With GGA-PBE, we obtain for VNbO4 in P-421m (remark: without LO-TO splitting) a highest-frequency Γ mode without LO–TO splitting of 724 cm-1.
Calculations on an orthorhombic NiPtGe2(100) slab in Pmn21 (film thickness 7.2 Å) with r2SCAN+rVV10 yield an E_vac − EF of 4.85 eV.
Calculations on a chalcopyrite GaAgSe2(110) slab in I-42d (film thickness 8.4 Å) with r²SCAN yield a CBM depth below vacuum of 4.14 eV.
With GGA-PBEsol, we obtain for a Br-for-I substitution (Br_I) (3-fold site) in trigonal Cr5P4I4 in P3m1 (substituted fraction x = 1/8) a unit-cell parameter a of 7.246 Å, a c of 5.913 Å, a mean dopant–neighbour distance over the 3 closest atoms of 2.588 Å and a relative change in volume per atom of -0.285 %.
Calculations on a sheet of Ga6Te2Se3S with DFT-LDA (remark: doubtful: it includes the strain energy of another functional's geometry) yield a ΔHf of -0.44 eV atom⁻¹.
Calculations on a trigonal Al3Ni2Ti(10-10) slab in P-3m1 (film thickness 4.8 Å) with DFT-LDA yield an average DOS within approximately ±0.2 eV of the Fermi level of 0.898 states/eV per atom.
Calculations on a neutral H interstitial (H_i) in tetragonal CuO in P42/mmc (32 atoms per supercell) with DFT-LDA yield an average DOS within approximately ±0.4 eV of the Fermi level of 0.510 states/eV per atom.
Calculations on HfZrSi2O8 in I-4m2 with DFT-LDA yield a computed bandgap energy of 4.85 eV.